Calculated properties

C₃GdNa₃O₉ (Ama2, #40) was studied in r²SCAN, where its mean net atomic charge of Na from Bader analysis equals 0.90 e, its mean net atomic charge of Gd from Bader analysis equals 2.25 e, its mean net atomic charge of C from Bader analysis equals 2.36 e and its mean net atomic charge of O from Bader analysis equals -1.34 e. ordered Hf₀.₃Zr₀.₇ (Immm, #71) was studied in r²SCAN, where its mean net atomic charge of Hf from Bader analysis equals -0.70 e and its mean net atomic charge of Zr from Bader analysis equals 0.30 e. the Ta-In compound Ta₅In (Cmmm, #65) was studied in r²SCAN, where its mean net atomic charge of Ta from Bader analysis equals 0.12 e and its mean net atomic charge of In from Bader analysis equals -0.61 e. Within r²SCAN+U, O'3-sodium nickel dioxide is found to have a mean net atomic charge of Na from Bader analysis of 0.86 e, a mean net atomic charge of Ni from Bader analysis of 1.43 e and a mean net atomic charge of O from Bader analysis of -1.14 e. CaLaNiCu (Amm2) was studied in r²SCAN, where its mean net atomic charge of Ca from Bader analysis equals 1.29 e, its mean net atomic charge of La from Bader analysis equals 1.14 e, its mean net atomic charge of Ni from Bader analysis equals -1.26 e and its mean net atomic charge of Cu from Bader analysis equals -1.17 e. Within r²SCAN, Ga7Sn6 (R-3m) is found to have a mean net atomic charge of Ga from Bader analysis of -0.03 e and a mean net atomic charge of Sn from Bader analysis of 0.04 e. Zr₆NiTe₂ (zirconium nickel telluride) (P-62m, #189) was studied in r²SCAN, where its mean net atomic charge of Zr from Bader analysis equals 0.92 e, its mean net atomic charge of Ni from Bader analysis equals -2.07 e and its mean net atomic charge of Te from Bader analysis equals -1.73 e. the Sc-Pd-Zn-Ga compound Sc₄PdZn₂Ga (R-3m, #166) was studied in r²SCAN, where its mean net atomic charge of Sc from Bader analysis equals 1.48 e, its mean net atomic charge of Pd from Bader analysis equals -1.99 e, its mean net atomic charge of Zn from Bader analysis equals -1.16 e and its mean net atomic charge of Ga from Bader analysis equals -1.63 e.